{"formula": "monoclinic hafnium oxide", "sg": "P21/c, #14", "case": "Zr_Hf-N_i pair, charge 0, spin 1/2, about C1 symmetry, nucleus: O with 1 Zr at 2.05 Å and 2 Hf at 2.06 to 2.10 Å, 3.67 Å from the atom with the most spin", "xc": "r²SCAN on HSE06 geometries", "remark": "this charge is never the stable one", "quadrupole coupling eQVzz/h of ¹⁷O [MHz]": -0.79, "net spin on the atom (in its Voronoi cell) [electrons]": 0.010}
{"formula": "germanium telluride (GeTe)", "sg": "R3m, #160", "case": "polar rhombohedral structure, in compression along [10-10], other stresses relaxed", "xc": "r2SCAN", "strain energy (at 0.8% compressive strain) [meV/atom]": 0.4, "strain energy (at 2% compressive strain) [meV/atom]": 2.3, "strain energy (at 4% compressive strain) [meV/atom]": 9.5, "strain energy (at 6% compressive strain) [meV/atom]": 21.5, "strain energy (at 8% compressive strain) [meV/atom]": 37.4}
{"formula": "amorphous In-Ga oxide (In:Ga = 1:5)", "case": "O atom (neighbours Ga at 1.87 Å (which has 5 O), Ga at 1.94 Å (5 O), In at 2.08 Å (5 O)), defect-free, quenched sample 6", "xc": "r²SCAN ΔSCF", "remark": "not checked against measurements; a learned potential made the glass", "core-level O 1s binding-energy shift (relative to its element's mean in the defect-free film) [eV]": -0.54}
{"formula": "the gas-phase protolysis Nb(NH2)F4 + NH3 → Nb(NH2)2F3 + HF", "xc": "transition-state theory with Eckart tunneling on ωB97M-V//ωB97X-D3(BJ)", "remark": "this method missed its lab check on rates", "log10 of the reaction probability per collision (100 °C, high-pressure limit)": -12.3, "log10 of the reaction probability per collision (200 °C, high-pressure limit)": -10.6, "log10 of the reaction probability per collision (300 °C, high-pressure limit)": -9.4, "log10 of the reaction probability per collision (400 °C, high-pressure limit)": -8.6}
{"formula": "wurtzite GaN", "sg": "P63mc", "case": "K on Ga's site, charge +1, spin 3/2, about Cs symmetry, nucleus: Ga with 4 N at 1.93 to 1.95 Å, 1.95 Å from the atom with the most spin, mean of 2 alike", "xc": "HSE06", "remark": "a state with opposed spins is lower; the ground state is unsure; the isotropic part lacks core polarization", "principal ⁶⁹Ga hyperfine value (smallest in size) [MHz]": -29.1, "principal ⁶⁹Ga hyperfine value (middle in size) [MHz]": -30.0, "principal ⁶⁹Ga hyperfine value (largest in size) [MHz]": -30.8}
{"formula": "titanium aluminide (TiAl)", "sg": "P4/mmm, #123", "case": "L1_0 structure, under hydrostatic tension", "xc": "r2SCAN", "remark": "run without spin, though a magnetic state lies lower at the highest stress", "distance between the Ti-Al neighbours that the load stretches most (at 10% mean linear strain) [Å]": 3.130, "distance between the Ti-Al neighbours that the load stretches most (at 12% mean linear strain) [Å]": 3.188, "distance between the Ti-Al neighbours that the load stretches most (at 14% mean linear strain) [Å]": 3.246, "distance between the Ti-Al neighbours that the load stretches most (at 16% mean linear strain) [Å]": 3.304, "distance between the Ti-Al neighbours that the load stretches most (at 18% mean linear strain) [Å]": 3.362, "distance between the Ti-Al neighbours that the load stretches most (at 20% mean linear strain) [Å]": 3.420}
{"formula": "reaction Ir(Me-amd)(CO)2* → Ir(Me-amd)(CO)* + CO* on Ir(111) precovered with 15.5 Zn per nm²", "case": "1.61 nm² cell, Me-amd: N,N'-dimethylacetamidinate", "xc": "harmonic transition-state theory on optB88-vdW//rev-vdW-DF2", "remark": "the same calculation in rev-vdW-DF2 missed its lab check on clean surfaces' barriers; may be too fast, as any rise to the separated fragments isn't counted", "log10 of the forward rate constant in s⁻¹ (200 °C)": 1.7, "log10 of the forward rate constant in s⁻¹ (300 °C)": 3.7, "log10 of the forward rate constant in s⁻¹ (400 °C)": 5.2, "log10 of the reaction probability per collision from the gas (300 °C)": -3.9}
{"formula": "amorphous indium gallium oxide with an atomic In:Ga ratio of 1:1", "case": "In atom (with a share of the trapped electrons; neighbours O at 2.07, 2.17, 2.48 and 2.62 Å; nearest metal In at 2.73 Å; 2.67 Å from the defect) at interstitial H (charge -1; as a hydroxyl; nearest metals Ga at 2.4 Å, Ga at 2.6 Å, Ga at 2.6 Å, In at 2.7 Å and In at 3.4 Å)", "xc": "r2SCAN", "remark": "not checked against measurements; a learned potential made the glass; metals trap two of the electrons, and in HSE06 such forms are almost never as stable as charge +1; without the cell's charged background, about 0.2 eV higher per unit of positive charge; with the core hole its sign may differ", "initial-state In 1s binding-energy shift (relative to its element's mean in the defect-free film) [eV]": 0.33, "initial-state In 1s binding-energy shift (relative to the same atom without the defect) [eV]": 0.33}
{"formula": "amorphous In-Zn oxide (In:Zn = 1:2)", "case": "O atom (bonded to 2 In and 2 Zn; 2.91 Å from the defect) at interstitial H (charge -1; as a hydroxyl; nearest metals Zn at 2.2 Å, Zn at 2.2 Å, Zn at 2.6 Å, In at 2.7 Å and In at 2.9 Å)", "xc": "r2SCAN", "remark": "not checked against measurements; a learned potential made the glass; it may ionize in a larger cell; metals trap two of the electrons, and in HSE06 such forms are almost never as stable as charge +1; without the cell's charged background, about 0.2 eV higher per unit of positive charge; with the core hole its sign may differ", "initial-state O 1s binding-energy shift (relative to its element's mean in the defect-free film) [eV]": 0.16, "initial-state O 1s binding-energy shift (relative to the same atom without the defect) [eV]": 0.07}
{"formula": "interstitial H near the interface of amorphous La2O3 on amorphous SiO2", "case": "4.0 Å into the amorphous La2O3 from interface 1, bonded to 1 O at charge +2, bonded to 2 La at charge -1", "xc": "r2SCAN", "remark": "one site in one model; a metastable level in HSE06; the glass itself may hold the carrier; the H stays a proton, with its electrons on the stack's own atoms; a charge may be bound only by the small cell; the same calculation in HSE06 missed its lab check", "transition level above valence band of amorphous La2O3 (+1/0) [eV]": 3.35}
{"formula": "acac detachment on Al/Ru-terminated RuAl(110) (Al(CH3CH(CH2)CH3)(acac) → Al(CH3CH(CH2)CH3) + acac, all species adsorbed)", "case": "acac: acetylacetonate", "xc": "rev-vdW-DF2", "remark": "DFT didn't follow the whole path", "Al-O distance in the transition state (breaking bond) [Å]": 2.06, "magnitude of the transition state's imaginary frequency (rigid slab) [cm-1]": 143, "net Bader charge on the adsorbate in the transition state [e]": -0.51, "zero-point correction to the forward barrier [eV]": -0.02}
{"formula": "lithium tantalate (LiTaO3)", "sg": "R3c, #161", "case": "cleavage on the (10-11) plane, LiNbO3-type structure, stepped cut in a 5.47 Å × 9.09 Å surface cell, in-plane angle 86°", "xc": "HSE06 on r²SCAN geometries", "remark": "not checked against measurements; may depend on the slab's thickness; the slab may have begun to change phase, so it may depend on the thickness", "relaxed work of separation (both faces together, for the lowest structure found in r2SCAN) [J/m²]": 2.48}
{"formula": "ordered Ga0.75Al0.25P", "sg": "P-43m, #215", "case": "Ag_i defect, ordered phase of the alloy", "xc": "r²SCAN with HSE06 band edges", "remark": "a lower state may be missing", "highest stable charge [e]": 1, "lowest stable charge [e]": -1}
{"formula": "α-cristobalite SiO2(101) with 4.9 single silanols per nm²", "case": "band of the Si-O stretch of OH bonded to Si and Zn (one mode per cell) at the reacting site after the step Zn-O-H* + Hf(NMe2)4 → Zn-O-Hf(NMe2)3* + HNMe2 (earlier: ZnMe2 binds at O-H and loses Me as CH4, then H2O replaces the grafted group's Me with OH, releasing CH4), 1.6 nm² cell", "xc": "PBEsol", "remark": "not checked against measurements; the product may have lower forms", "infrared intensity (per cell, field normal to the surface) [km/mol]": 67}
{"formula": "stibnite antimony trisulfide", "sg": "Pnma, #62", "case": "As_i defect", "xc": "r²SCAN+rVV10 with HSE06 band edges", "remark": "a lower state may be missing", "lowest stable charge [e]": -3}
{"formula": "F⁻ attack on a Zr(OH)3-OZr(OH)3 cluster representing ZrO2 with Zr–O bond rupture in aqueous medium", "case": "1 M etchant, 2 more waters treated explicitly, bond from the metal to the incoming group forms first", "xc": "B3LYP-D4/C-PCM", "remark": "this method missed its lab check; the metal has fewer neighbors than in many solids, so may react far more easily than its film; the metal may hold too few waters; ωB97M-V's barriers on metals are below measured ones; forms with a further bridge, which can be much lower, were left out", "Gibbs energy rise at 25 °C (between the two points that set ωB97M-V's barrier) [kJ/mol]": 50.4}